DFT results

orthorhombic TlBaMg₃V₃O₁₂ (Imma); r2SCAN meta-GGA; calculated minimum direct band gap: 2.99 eV
(NO2)(SO3F) (R3m); HSE06 hybrid DFT; calculated minimum direct band gap: 3.00 eV
SrHg3Ti4O12 (Im-3); r2SCAN meta-GGA; calculated minimum direct band gap: 2.03 eV
trigonal SrBi₂O₆ (P3̄1m); r²SCANh; calculated minimum direct band gap: 2.86 eV; ρ: 7.00 g/cm3; ΔE vs. competing phases: 27 meV per atom
cubic Cs₇AgPb₈ (Pa3̄); HSE06 hybrid DFT; calculated minimum direct band gap: 1.08 eV; calculated electronic band gap Eg with SOC included: 0.83 eV
Cd2HfNbO6 (R3); HSE06 hybrid DFT; calculated minimum direct band gap: 3.34 eV; ρ: 6.26 g/cm3
monoclinic LuSb₃O₆ (Pc); HSE06 hybrid DFT; calculated minimum direct band gap: 3.72 eV
TcAlSi (P4/nmm); HSEsol; calculated minimum direct band gap: 1.64 eV; ρ: 6.47 g/cm3
cubic HfOS (P2₁3); HSE06 hybrid DFT; calculated minimum direct band gap: 4.78 eV; calculated electronic band gap Eg with SOC included: 3.89 eV
trigonal Li₃Mg₂ZnAs₃ (P3m1); r2SCAN meta-GGA; calculated minimum direct band gap: 1.55 eV
tetragonal Ag₂ScInTe₄ (I4̄2m); HSE06 hybrid DFT; calculated minimum direct band gap: 1.59 eV
monoclinic Rb₂PbO₃ (C2/m); HSE06 hybrid DFT; calculated minimum direct band gap: 2.22 eV; calculated electronic band gap Eg with SOC included: 2.11 eV
trigonal MgGa₂WO₄Se₂ (P3m1); r²SCAN+rVV10; calculated minimum direct band gap: 1.67 eV
rhombohedral LaInO₃ (R3̄); HSE06 hybrid DFT; calculated minimum direct band gap: 5.11 eV; ρ: 6.69 g/cm3; ΔE vs. competing phases: 96 meV per atom
monoclinic Pb₄S₇ (C2); HSE06 hybrid DFT; calculated minimum direct band gap: 1.65 eV
hexagonal WN₂ (P6₃/mmc); r2SCAN meta-GGA; calculated minimum direct band gap: 1.81 eV